Relaxed structures from a DFT study of an ordered monolayer of the thiol C12H26S (R-SH → RS* + ½ H2, R = dodecyl) on bare Re(0001)

They can include metastable forms, forms that only their symmetry keeps from distorting, and reference structures, such as a clean host or a free molecule. Many lattices were held, and may come from another functional. Learned potentials proposed many of the starting structures, and made any amorphous part.

A slab (12 C, 25 H, 12 Re and 1 S atoms), relaxed in rev-vdW-DF2 with the first 6 atoms held:
50
Lattice="0 4.7658 0 -4.1273 -2.3829 0 0 0 42" pbc="T T F"
Re -1.376 -0.794 1
Re -2.752 1.589 1
Re 0 1.589 1
Re -2.752 -1.589 3.226
Re -1.376 0.794 3.226
Re 0 3.177 3.226
Re -1.384 -0.797 5.513
Re -0.012 1.595 5.511
Re -2.753 1.598 5.582
Re -0.036 3.159 7.628
Re -2.77 -1.562 7.687
Re -1.368 0.772 7.686
S -2.66 1.659 9.528
H -0.845 2.567 10.821
C -1.742 1.999 11.118
H -0.731 0.105 11.201
H -2.407 2.645 11.715
C -1.409 0.706 11.837
H -2.333 0.109 11.956
H -3.988 -0.829 13.099
C -0.784 0.954 13.212
H -3.895 1.435 13.372
H -1.471 1.573 13.822
C -0.462 4.436 13.971
H -1.387 3.835 14.075
H -3.07 2.912 15.247
C -3.992 2.309 15.353
H -2.967 0.415 15.549
H -0.563 0.549 15.944
C -3.67 1.038 16.134
H -0.463 2.815 16.243
H -2.163 1.929 17.402
C -3.08 1.318 17.514
H -2.04 -0.565 17.745
H -3.785 1.943 18.094
C -2.75 0.063 18.316
H -3.667 -0.548 18.43
H -1.248 0.973 19.576
C -2.169 0.37 19.694
H -1.142 3.252 19.98
H -2.876 1.013 20.252
C -1.855 -0.868 20.529
H -2.775 -1.471 20.648
H -0.352 0.049 21.776
C -1.284 -0.531 21.906
H -0.301 2.324 22.272
H -1.985 0.141 22.433
C -1.007 3.008 22.769
H -1.933 2.443 22.963
H -0.575 3.286 23.744

A slab (12 C, 25 H, 12 Re and 1 S atoms), relaxed in rev-vdW-DF2 with the first 6 atoms held:
50
Lattice="0 4.7658 0 -4.1273 -2.3829 0 0 0 42" pbc="T T F"
Re -1.376 -0.794 1
Re -2.752 1.589 1
Re 0 1.589 1
Re -2.752 -1.589 3.226
Re -1.376 0.794 3.226
Re 0 3.177 3.226
Re -1.383 -0.786 5.526
Re -2.757 1.597 5.524
Re -0.007 1.583 5.568
Re -0.006 3.188 7.606
Re -1.425 0.807 7.695
Re -2.717 3.187 7.693
S -0.003 1.108 9.617
H -0.008 3.522 10.294
C -4.102 0.164 10.805
H -3.119 0.073 11.3
H -2.08 2.607 11.251
C -1.133 2.383 11.777
H -1.201 1.322 12.084
H -0.898 -0.457 12.749
C -0.996 3.245 13.032
H -3.111 -1.395 13.474
H -0.056 2.987 13.556
C -2.176 3.067 13.986
H -2.298 1.99 14.209
H -1.929 0.151 15.086
C -2.033 -0.93 15.297
H -0.019 1.54 15.768
H -1.091 3.539 15.796
C -3.201 -1.152 16.256
H -3.309 2.529 16.45
H -2.953 0.67 17.397
C -3.043 -0.418 17.585
H -2.086 -0.717 18.056
H -1.017 2.026 18.113
C -0.057 1.711 18.567
H -0.152 0.622 18.739
H -3.919 1.128 19.74
C -3.992 0.035 19.908
H -3.017 -0.265 20.339
H -1.949 2.446 20.502
C -0.972 2.134 20.921
H -1.052 1.041 21.077
H -0.706 3.917 22.109
C -0.748 2.823 22.267
H -3.881 0.157 22.658
H -2.824 2.769 22.94
C -1.821 2.493 23.303
H -1.836 1.412 23.524
H -1.648 3.026 24.251

A slab (12 C, 25 H, 12 Re and 1 S atoms), relaxed in rev-vdW-DF2 with the first 6 atoms held:
50
Lattice="0 4.7658 0 -4.1273 -2.3829 0 0 0 42" pbc="T T F"
Re -1.376 -0.794 1
Re -2.752 1.589 1
Re 0 1.589 1
Re -2.752 -1.589 3.226
Re -1.376 0.794 3.226
Re 0 3.177 3.226
Re -1.378 -0.778 5.526
Re -0.003 1.606 5.525
Re -2.755 1.586 5.555
Re -2.755 -1.581 7.606
Re -1.377 0.787 7.689
Re -0.007 3.162 7.694
S -2.743 0.232 9.615
H -2.909 2.378 10.754
C -2.92 1.334 11.108
H -0.936 3.615 11.222
H -2.02 1.148 11.718
C -0.066 3.359 11.855
H -0.102 2.262 11.999
H -0.129 0.376 13.096
C -0.177 4.043 13.219
H -2.333 -0.805 13.342
H -3.431 1.389 13.843
C -1.459 3.67 13.957
H -1.512 2.568 14.052
C -1.573 -0.465 15.343
H -1.519 0.637 15.253
H -3.729 -0.546 15.479
H -0.698 4.007 15.953
C -2.851 -0.846 16.082
H -2.907 2.817 16.167
H -2.896 0.876 17.389
C -2.951 -0.226 17.474
H -0.979 2.077 17.639
H -2.069 -0.524 18.071
C -0.092 1.775 18.229
H -0.148 0.673 18.316
H -0.115 3.502 19.529
C -0.165 2.399 19.62
H -2.316 2.314 19.849
H -3.395 -0.276 20.197
C -1.411 2.02 20.414
H -1.461 0.919 20.51
H -1.418 3.755 21.693
C -1.444 2.655 21.802
H -3.596 2.524 22.124
H -0.52 2.385 22.343
C -2.657 2.254 22.633
H -2.676 1.166 22.806
H -2.653 2.749 23.618

A slab (24 C, 50 H, 28 Re and 2 S atoms), relaxed in rev-vdW-DF2 with the first 14 atoms held:
104
Lattice="-6.8788 -7.1486 0 4.1273 -2.3829 0 0 0 42" pbc="T T F"
Re -2.752 -7.943 1
Re -4.127 -5.56 1
Re -1.376 -5.56 1
Re -2.752 -3.177 1
Re 0 -3.177 1
Re 2.751 -3.177 1
Re 1.376 -0.794 1
Re -5.503 -6.354 3.226
Re -2.751 -6.354 3.226
Re 0 -6.354 3.226
Re -1.376 -3.971 3.226
Re 1.376 -3.971 3.226
Re 0 -1.589 3.226
Re 2.752 -1.589 3.226
Re -4.154 -5.57 5.544
Re -1.409 -5.555 5.536
Re -2.773 -3.179 5.51
Re 2.73 -3.175 5.505
Re 1.36 -0.797 5.501
Re -2.752 -7.931 5.576
Re -0.017 -3.17 5.588
Re -0.005 -6.378 7.586
Re 2.711 -1.588 7.588
Re -5.505 -6.375 7.742
Re -2.743 -6.363 7.732
Re -1.439 -3.97 7.665
Re 1.37 -3.975 7.663
Re -0.022 -1.505 7.698
S 0.018 -3.136 9.43
S -1.944 -7.496 9.743
H 0.251 -6.299 9.892
C -0.562 -6.593 10.6
H 2.522 -2.755 10.809
H -1.019 -5.656 10.963
H 1.785 -1.181 11.14
C 0.404 -2.849 11.223
H -3.603 -5.93 11.314
C 1.779 -2.242 11.451
H -0.41 -2.214 11.609
C -4.08 -5.025 11.733
H 0.33 -3.849 11.681
H -2.286 -3.82 11.805
H -4.88 -5.371 12.414
C -3.057 -4.188 12.511
H -6.707 -7.055 12.656
H 0.568 -5.667 12.909
C 2.152 -2.397 12.929
H -3.321 -7.908 13.138
H 2.115 -3.475 13.19
C -3.354 -9 13.316
H -1.849 -5.813 13.294
H 1.379 -1.912 13.558
C -2.386 -4.922 13.675
H -0.636 -3.644 13.77
H -3.164 -5.307 14.362
C -1.416 -4.029 14.456
H -5.004 -6.838 14.613
C -3.033 -9.308 14.78
H -1.958 -3.135 14.824
H -0.332 -0.874 14.935
H -1.623 -7.7 15.125
C -5.801 -6.416 15.256
H -0.222 -5.639 15.278
H -3.827 -8.879 15.424
C -0.74 -4.728 15.636
H 1.043 -3.5 15.659
H -1.511 -5.078 16.349
C 0.262 -3.835 16.37
H -3.36 -6.671 16.592
C -5.519 -6.771 16.718
H -0.25 -2.914 16.711
H -5.566 -7.872 16.842
H -4.124 -5.162 17.108
C -4.17 -6.262 17.228
H -2.7 -3.063 17.228
H -2.2 -8.743 17.355
C 0.925 -4.518 17.567
H 2.724 -3.315 17.572
H 0.145 -4.841 18.283
C 1.939 -3.629 18.288
H -1.74 -6.487 18.572
H 1.44 -2.697 18.616
C -3.897 -6.625 18.689
H -3.927 -7.726 18.805
H -2.533 -4.995 19.092
C -2.56 -6.097 19.207
H -1.04 -2.858 19.168
H -4.716 -6.23 19.323
C -1.531 -1.92 19.494
H 0.277 -0.739 19.475
H 1.814 -4.608 20.217
C -0.505 -1.032 20.2
H 3.132 -2.474 20.514
H -0.11 -6.247 20.568
C -2.281 -6.458 20.668
H -2.28 -7.559 20.776
H -0.957 -4.783 21.122
H 0.638 -2.642 21.126
C -0.957 -5.885 21.177
H -3.113 -6.092 21.298
C 0.139 -1.702 21.412
H 0.893 -1.053 21.883
H -0.762 -6.169 22.224
H -0.616 -1.947 22.176

A slab (24 C, 50 H, 28 Re and 2 S atoms), relaxed in rev-vdW-DF2 with the first 14 atoms held:
104
Lattice="-6.8788 -7.1486 0 4.1273 -2.3829 0 0 0 42" pbc="T T F"
Re -2.752 -7.943 1
Re -4.127 -5.56 1
Re -1.376 -5.56 1
Re -2.752 -3.177 1
Re 0 -3.177 1
Re 2.751 -3.177 1
Re 1.376 -0.794 1
Re -5.503 -6.354 3.226
Re -2.751 -6.354 3.226
Re 0 -6.354 3.226
Re -1.376 -3.971 3.226
Re 1.376 -3.971 3.226
Re 0 -1.589 3.226
Re 2.752 -1.589 3.226
Re -2.769 -7.934 5.529
Re -4.147 -5.546 5.528
Re -1.388 -5.542 5.538
Re -0.019 -3.165 5.514
Re 2.74 -3.165 5.52
Re -2.772 -3.188 5.571
Re 1.359 -0.8 5.576
Re -2.741 -6.353 7.598
Re -5.516 -6.315 7.624
Re 1.342 -3.958 7.581
Re -4.111 -8.725 7.691
Re -0.043 -6.372 7.724
Re -1.363 -3.956 7.724
Re -0.083 -1.594 7.693
S 1.33 -1.206 9.598
S -2.764 -3.955 9.709
H -1.51 -8.215 9.81
H 1.42 -3.883 10.023
C -5.672 -6.722 10.489
C 1.342 -4.76 10.7
H -2.562 -9.115 10.918
H -3.601 -6.501 11.038
H 0.342 -4.721 11.167
H -0.689 -2.326 11.192
C -4.586 -6.574 11.537
H -0.774 -6.827 11.721
C -1.659 -2.345 11.725
H 2.317 -2.596 12.032
H -4.558 -7.472 12.183
H -1.674 -3.276 12.324
C -4.842 -5.329 12.386
C 2.351 -3.514 12.652
H -1.707 -7.798 12.87
H -2.785 -5.008 12.966
H 0.326 -0.914 13.146
H 1.381 -3.551 13.185
C -3.775 -5.1 13.452
H -0.009 -5.36 13.654
C -0.643 -1.011 13.674
H -3.679 -8.428 14.027
H -3.709 -5.993 14.105
C 0.068 -6.252 14.308
H -0.571 -1.946 14.265
C 3.291 -2.209 14.623
H -0.927 -6.36 14.784
H -2.016 -3.487 14.913
H -5.632 -6.654 15.131
H 2.324 -2.319 15.15
C -3.009 -3.619 15.386
H 0.685 -3.895 15.624
C -2.471 -9.176 15.652
H -2.84 -7.072 15.989
H -2.917 -4.52 16.025
H 0.39 -0.572 16.248
C 0.8 -4.793 16.264
C -2.724 -7.996 16.59
H -0.184 -4.944 16.749
H -1.29 -1.97 16.846
H -3.694 -8.139 17.105
H -4.785 -5.235 17.125
C 1.857 -4.524 17.332
C -1.629 -7.777 17.633
H 1.388 -2.43 17.61
H -2.043 -5.679 17.959
H -2.141 -3.048 17.954
H -5.632 -6.316 18.236
C 1.517 -3.338 18.233
C -1.92 -6.6 18.564
H 0.535 -3.513 18.714
H 3.552 -2.897 18.828
H -2.895 -6.761 19.063
H 0.129 -6.177 19.128
C 2.569 -3.071 19.307
H -4.757 -8.127 19.588
C -0.844 -6.365 19.623
H -1.43 -1.598 19.928
H -1.311 -4.283 19.967
H -0.704 -7.289 20.218
C 2.228 -1.887 20.211
C -1.17 -5.205 20.565
H 1.236 -2.054 20.672
H -2.608 -8.637 20.867
H -2.144 -5.397 21.053
H 0.882 -4.767 21.163
C -3.608 -8.797 21.302
C -0.097 -4.971 21.627
H -3.853 -7.916 21.916
H 3.339 -2.517 21.978
H 0.021 -5.857 22.271
H -0.347 -4.117 22.276

A slab (24 C, 50 H, 28 Re and 2 S atoms), relaxed in rev-vdW-DF2 with the first 14 atoms held:
104
Lattice="-6.8788 -7.1486 0 4.1273 -2.3829 0 0 0 42" pbc="T T F"
Re -2.752 -7.943 1
Re -4.127 -5.56 1
Re -1.376 -5.56 1
Re -2.752 -3.177 1
Re 0 -3.177 1
Re 2.751 -3.177 1
Re 1.376 -0.794 1
Re -5.503 -6.354 3.226
Re -2.751 -6.354 3.226
Re 0 -6.354 3.226
Re -1.376 -3.971 3.226
Re 1.376 -3.971 3.226
Re 0 -1.589 3.226
Re 2.752 -1.589 3.226
Re -2.772 -7.94 5.504
Re -4.143 -5.563 5.501
Re -2.778 -3.187 5.544
Re -0.033 -3.172 5.535
Re 2.731 -3.179 5.509
Re -1.377 -5.548 5.576
Re 1.359 -0.787 5.588
Re -2.791 -6.354 7.589
Re 1.371 -3.994 7.586
Re -0.002 -6.375 7.742
Re -5.524 -6.268 7.698
Re -1.368 -3.979 7.731
Re -0.063 -1.585 7.663
Re 2.746 -1.592 7.663
S -5.485 -7.899 9.43
S -0.564 -5.11 9.741
H 1.631 -3.907 9.881
C 0.82 -4.204 10.592
H -2.965 -7.537 10.787
H 0.363 -3.269 10.958
H -3.682 -5.954 11.12
C -5.08 -7.608 11.218
H -2.214 -3.541 11.296
C -3.698 -7.014 11.434
H -5.886 -6.967 11.61
C 1.436 -5.021 11.72
H 1.719 -1.458 11.678
H -0.898 -1.431 11.784
H 0.64 -5.371 12.403
C -1.667 -1.8 12.493
H -1.169 -7.079 12.619
C -3.315 -7.17 12.909
H 1.959 -3.279 12.893
H -1.894 -5.543 13.103
H -3.36 -8.246 13.173
C -1.935 -6.634 13.284
H -0.461 -3.427 13.272
H -4.078 -6.677 13.543
C -0.994 -2.534 13.654
H 0.756 -1.26 13.742
H -1.769 -2.916 14.345
C -0.019 -1.646 14.431
H -3.577 -4.474 14.566
C -1.605 -6.941 14.745
H -0.558 -0.754 14.805
H -1.656 -8.038 14.902
H -0.189 -5.336 15.086
C -0.243 -6.436 15.214
H 1.173 -3.264 15.236
H -2.394 -6.51 15.393
H -4.431 -8.276 15.613
C 0.663 -2.352 15.603
H -0.103 -2.702 16.321
C 1.674 -1.465 16.33
H -1.924 -4.307 16.537
H -5.711 -7.693 16.683
C -4.082 -4.412 16.672
H -4.13 -5.513 16.791
H -2.689 -2.805 17.076
C -2.732 -3.908 17.181
H 2.842 -3.085 17.167
H -0.761 -6.387 17.313
H -2.729 -8.108 17.5
C 2.348 -2.156 17.515
C -3.507 -8.42 18.225
H 1.575 -2.478 18.24
H -0.301 -4.12 18.513
H -4 -7.487 18.558
C -2.456 -4.29 18.636
H -2.477 -5.393 18.735
H -1.112 -2.653 19.079
H 0.398 -0.502 19.094
C -1.123 -3.758 19.163
H -3.278 -3.913 19.275
C -2.84 -9.095 19.424
H -5.16 -5.532 19.387
C -1.809 -8.205 20.119
H 3.262 -2.249 20.153
H -2.298 -7.265 20.434
H 1.335 -3.9 20.51
C -0.832 -4.158 20.61
H -0.81 -5.262 20.685
H -4.785 -7.43 21.041
C 0.482 -3.577 21.132
H 0.459 -2.475 21.113
C -5.282 -6.489 21.327
H -1.668 -3.826 21.254
H -4.525 -5.837 21.792
H -6.032 -6.733 22.098
H 0.684 -3.89 22.168

A slab (12 C, 25 H, 16 Re and 1 S atoms), relaxed in rev-vdW-DF2 with the first 8 atoms held:
54
Lattice="-2.7515 -4.7658 0 4.1273 -2.3829 0 0 0 42" pbc="T T F"
Re 1.376 -5.56 1
Re 0 -3.177 1
Re 2.751 -3.177 1
Re 1.376 -0.794 1
Re -1.376 -3.971 3.226
Re 1.376 -3.971 3.226
Re 0 -1.589 3.226
Re 2.752 -1.589 3.226
Re -0.011 -3.17 5.522
Re 2.731 -3.166 5.523
Re 1.363 -0.787 5.521
Re 1.365 -5.553 5.583
Re 0.006 -1.59 7.604
Re -1.376 -3.972 7.669
Re 1.372 -3.917 7.691
Re 2.702 -1.613 7.69
S 1.325 -5.544 9.505
H 0.795 -1.089 10.495
H -0.803 -3.629 10.8
C -1.873 -3.768 11.026
C 0.547 -0.445 11.364
H 3.588 -2.936 11.544
H 1.955 -5.457 11.83
H 1.276 -3.024 12.172
H -0.327 -5.557 12.38
C 1.343 -0.901 12.592
C 1.055 -2.341 13.018
H -0.027 -2.455 13.228
H -1.62 -4.988 13.443
H 1.747 -4.897 13.923
H 2.941 -2.669 14.029
C 1.859 -2.758 14.249
C 1.556 -4.174 14.74
H 0.476 -4.262 14.971
H 1.664 -2.04 15.071
H -1.855 -4.33 15.643
H -0.673 -2.102 15.733
C 2.375 -4.575 15.966
C -2.05 -3.607 16.46
H 0.997 -6.082 16.688
H 2.186 -3.853 16.785
H 1.42 -1.379 17.371
H -0.155 -3.913 17.459
C -1.234 -4.005 17.689
C -1.533 -5.42 18.185
H 0.138 -0.746 18.407
H -1.428 -3.283 18.507
H 1.893 -3.209 19.131
H 0.352 -5.735 19.197
C -0.727 -5.815 19.424
C 1.701 -2.459 19.918
H -0.922 -5.085 20.231
H 0.638 -2.547 20.198
H 2.305 -2.733 20.796

A slab (12 C, 25 H, 16 Re and 1 S atoms), relaxed in rev-vdW-DF2 with the first 8 atoms held:
54
Lattice="2.7515 4.7658 0 -5.503 0 0 0 0 42" pbc="T T F"
Re -2.751 1.589 1
Re 0 1.589 1
Re -1.376 3.971 1
Re 1.376 3.971 1
Re -4.127 0.794 3.226
Re -1.376 0.794 3.226
Re -2.751 3.177 3.226
Re 0 3.177 3.226
Re -0.001 1.594 5.536
Re -1.374 3.98 5.529
Re 1.373 3.981 5.531
Re -2.752 1.578 5.563
Re -2.75 3.19 7.601
Re 0.001 3.178 7.616
Re -4.186 0.781 7.702
Re -1.321 0.781 7.708
S -2.765 1.013 9.617
H -2.54 3.479 9.997
H 0.584 3.003 10.501
C -2.81 2.593 10.616
C 1.341 2.78 11.282
H -1.995 2.464 11.353
H -1 0.063 11.845
H 1.021 1.833 11.758
H -0.698 4.484 12.15
C 1.373 3.902 12.322
C 0.006 4.177 12.948
H 2.101 3.645 13.117
H -0.401 3.237 13.372
H -2.271 1.412 13.621
H -4.758 1.141 13.866
C -2.702 0.48 14.04
C -4.067 0.789 14.656
H -2.003 0.16 14.838
H -1.761 4.62 15.049
H -3.529 2.753 15.391
H -0.527 2.562 15.577
C -4.002 1.827 15.776
C 0.135 2.17 16.373
H -3.333 1.459 16.577
H -0.35 1.241 16.735
H 0.702 4.105 17.158
H -1.81 3.938 17.311
C 0.208 3.181 17.518
C -1.157 3.533 18.108
H 0.862 2.782 18.318
H -1.654 2.607 18.461
H -3.338 0.691 18.911
H -0.368 0.538 19.06
C -1.087 4.534 19.262
C -5.213 0.112 19.835
H -0.44 4.124 20.06
H -2.961 3.976 20.229
H 0.36 0.843 20.656

A slab (12 C, 25 H, 16 Re and 1 S atoms), relaxed in rev-vdW-DF2 with the first 8 atoms held:
54
Lattice="-2.7515 -4.7658 0 4.1273 -2.3829 0 0 0 42" pbc="T T F"
Re 1.376 -5.56 1
Re 0 -3.177 1
Re 2.751 -3.177 1
Re 1.376 -0.794 1
Re -1.376 -3.971 3.226
Re 1.376 -3.971 3.226
Re 0 -1.589 3.226
Re 2.752 -1.589 3.226
Re -1.385 -5.552 5.525
Re -0.015 -3.172 5.526
Re 2.738 -3.168 5.511
Re 1.364 -5.552 5.586
Re -0.007 -1.584 7.594
Re -1.37 -3.971 7.659
Re 1.374 -3.895 7.7
Re 2.679 -1.615 7.708
S 1.325 -5.529 9.452
H -0.062 -3.194 10.667
H 1.644 -3.04 11.084
C 0.874 -5.054 11.211
H -0.06 -5.604 11.408
C 0.708 -3.553 11.377
H 1.678 -5.468 11.842
H -0.708 -1.341 12.315
H 0.996 -1.128 12.721
C 0.319 -3.186 12.813
C 0.083 -1.686 13.009
H -0.598 -3.738 13.098
H 1.103 -3.531 13.515
H 2.81 -1.856 13.997
H 1.764 -6.425 14.412
C -0.295 -1.332 14.448
H 2.919 -4.275 14.731
C 3.6 -2.222 14.682
H 0.497 -1.691 15.134
H -0.528 -4.781 15.695
H 1.174 -4.615 16.136
C 3.215 -1.895 16.125
C 0.248 -5.17 16.384
H 2.294 -2.45 16.389
H 1.248 -7.042 16.808
H -1.115 -2.963 17.424
C -0.152 -4.863 17.828
H 0.587 -2.829 17.872
H -1.086 -5.407 18.068
C -0.348 -3.373 18.11
H 0.616 -5.269 18.514
H 2.488 -3.506 19.151
C -0.748 -3.076 19.556
H 0.05 -1.052 19.696
H -1.693 -3.602 19.786
C -0.906 -1.582 19.836
H 0.011 -3.504 20.237
H 2.882 -3.775 20.867
